Simulation summary

SrFeRhAs2 in F222, F222 order by vdW-DF-cx (remark: doubtful: it includes the strain energy of another functional's geometry) -> energy relative to the I-4m2 order -28.61 meV/atom
orthorhombic Sn3GeSi2 in #21 by HSE06 -> energy relative to the I-4m2 order -0.224 meV/atom
monoclinic MgCd2Hg2Se5 in #5 by HSE06 -> energy relative to the I-4m2 order 1.530 meV/atom
tetragonal CaCoNiSi2 in #131 by RPA@r2SCAN -> energy relative to the I-4m2 order 0.907 meV/atom
orthorhombic CaPdAgSn2 in #22, F222 atomic arrangement by optB88-vdW (remark: doubtful: it includes the strain energy of another functional's geometry) -> energy relative to the I-4m2 order -10.95 meV/atom
orthorhombic SrMnNiGe2 in #22, F222 atomic arrangement by SOGGA (remark: doubtful: it includes the strain energy of another functional's geometry) -> energy relative to the I-4m2 order 33.65 meV/atom
orthorhombic LaPdPtGe2 in #22, F222 atomic arrangement by r²SCAN (remark: doubtful: the cells may differ in a second way, such as a distortion that only some of them made, so their differences needn't come from the stated change) -> energy relative to the I-4m2 order 2.651 meV/atom